## MgZn7SeTe7 (Pmm2)
PET-OMat-S (machine-learned potential) results
Voigt–Reuss–Hill shear modulus: 19.11 GPa
Hill-averaged Young's modulus: 49.86 GPa
highest Γ-point phonon frequency of the simulation cell: 268.1 cm-1
alloy formation enthalpy from the Pmm2 parent compounds Mg8SeTe7 and Zn8SeTe7: -8.784 meV per atom
ν_VRH: 0.304
v_L (polycrystal): 3.632 km/s

## Ag4TeSeS6 (P1)
PET-MAD-S 1.6 (machine-learned potential) results
Voigt–Reuss–Hill shear modulus: 11.00 GPa
Hill-averaged Young's modulus: 29.40 GPa
highest Γ-point phonon frequency of the simulation cell: 373.8 cm-1
alloy formation enthalpy from the Cc parent compounds Ag2TeS3 and Ag2SeS3: 1.607 meV per atom
ν_VRH: 0.336
v_L (polycrystal): 3.011 km/s

## Y3MnAl3Ge2 (yttrium manganese aluminum germanide) (P-62m)
DFT-r2SCAN results
remark: doubtful
Voigt–Reuss–Hill shear modulus: 66.78 GPa
Hill-averaged Young's modulus: 158.5 GPa
C11: 150.1 GPa
C12: 42.25 GPa
C13: 51.94 GPa
C33: 168.6 GPa

## CaBi2O4 (Fdd2)
MACE-MPA-0 (machine-learned potential) results
Voigt–Reuss–Hill shear modulus: 21.69 GPa
Hill-averaged Young's modulus: 59.74 GPa
ν_VRH: 0.377
v_L (polycrystal): 3.873 km/s
shear sound speed (polycrystalline): 1.721 km/s
elastic Debye temperature θ_D: 225.3 K

## CaPdP (calcium palladium phosphide) (Pmc2_1)
DFT-PBEsol results
Voigt–Reuss–Hill shear modulus: 44.77 GPa
Hill-averaged Young's modulus: 115.3 GPa
ν_VRH: 0.288
v_L (polycrystal): 5.438 km/s
shear sound speed (polycrystalline): 2.968 km/s
elastic Debye temperature θ_D: 367.2 K

## GeCr2VSe4S2 (P1)
MACE-MPA-0 (machine-learned potential) results
Voigt–Reuss–Hill shear modulus: 30.34 GPa
Hill-averaged Young's modulus: 78.22 GPa
highest Γ-point phonon frequency of the simulation cell: 268.4 cm-1
alloy formation enthalpy from the R3 parent compounds GeCr2VSe6 and GeCr2VS6: 10.18 meV per atom
ν_VRH: 0.289
v_L (polycrystal): 4.500 km/s

## intermetallic LaAu4 (I4/mmm)
PET-OMat-S (machine-learned potential) results
Voigt–Reuss–Hill shear modulus: 13.24 GPa
Hill-averaged Young's modulus: 37.97 GPa
C11: 128.1 GPa
C12: 89.31 GPa
C13: 74.43 GPa
C33: 127.1 GPa

## NaLiScSbS4 (P2/m)
MACE-MPA-0+D3(BJ) (machine-learned potential) results
Voigt–Reuss–Hill shear modulus: 32.15 GPa
Hill-averaged Young's modulus: 80.10 GPa
highest Γ-point phonon frequency of the simulation cell: 302.2 cm-1
alloy formation enthalpy from the P2/m parent compounds Na2ScSbS4 and Li2ScSbS4: -1.965 meV per atom
ν_VRH: 0.246
v_L (polycrystal): 5.252 km/s

## intermetallic Nb5Pt (Cmmm)
MACE-MPA-0 (machine-learned potential) results
Voigt–Reuss–Hill shear modulus: 57.52 GPa
Hill-averaged Young's modulus: 157.6 GPa
ν_VRH: 0.370
v_L (polycrystal): 5.197 km/s
shear sound speed (polycrystalline): 2.361 km/s
elastic Debye temperature θ_D: 304.1 K

## ScCuSeS (Cm)
DFT-HSE06 results
Voigt–Reuss–Hill shear modulus: 33.81 GPa
Hill-averaged Young's modulus: 88.32 GPa
alloy formation enthalpy from the P3m1 parent compounds ScCuSe2 and ScCuS2: 6.073 meV per atom
ν_VRH: 0.306
v_L (polycrystal): 5.114 km/s
shear sound speed (polycrystalline): 2.704 km/s

## scheelite-type BaWO4 (I41/a)
DFT-PBEsol results
Voigt–Reuss–Hill shear modulus: 25.12 GPa
Hill-averaged Young's modulus: 66.54 GPa
C11: 98.10 GPa
C12: 59.65 GPa
C13: 44.13 GPa
C33: 83.16 GPa

## intermetallic Au8Al (I4/mmm)
EAM (force field) results
Voigt–Reuss–Hill shear modulus: 26.29 GPa
Hill-averaged Young's modulus: 74.53 GPa
C11: 195.5 GPa
C12: 116.1 GPa
C13: 140.9 GPa
C33: 170.2 GPa

## LaUAs2 (lanthanum uranium arsenide) (P4/mmm)
SevenNet-0 (machine-learned potential) results
Voigt–Reuss–Hill shear modulus: 30.28 GPa
Hill-averaged Young's modulus: 78.93 GPa
C11: 104.7 GPa
C12: 77.80 GPa
C13: 18.67 GPa
C33: 161.8 GPa

## RbSe (P-62m)
DFT-PBEsol results
Voigt–Reuss–Hill shear modulus: 7.53 GPa
Hill-averaged Young's modulus: 19.36 GPa
C11: 30.02 GPa
C12: 15.67 GPa
C13: 9.86 GPa
C33: 15.56 GPa

## K8NaLi3P4 (potassium sodium lithium phosphide) (Imm2)
PET-OMat-S+D3(BJ) (machine-learned potential) results
Voigt–Reuss–Hill shear modulus: 10.91 GPa
Hill-averaged Young's modulus: 27.68 GPa
highest Γ-point phonon frequency of the simulation cell: 309.4 cm-1
alloy formation enthalpy from the P63/mmc parent compounds K2NaP and K2LiP: 6.952 meV per atom
ν_VRH: 0.268
v_L (polycrystal): 4.310 km/s

## intermetallic ZrTi3Pt4Pd8 (I4/mmm)
PET-OMAD-S (machine-learned potential) results
Voigt–Reuss–Hill shear modulus: 97.99 GPa
Hill-averaged Young's modulus: 252.8 GPa
highest Γ-point phonon frequency of the simulation cell: 211.9 cm-1
alloy formation enthalpy from the P4/mmm parent compounds ZrPtPd2 and TiPtPd2: 4.278 meV per atom
ν_VRH: 0.290
v_L (polycrystal): 5.042 km/s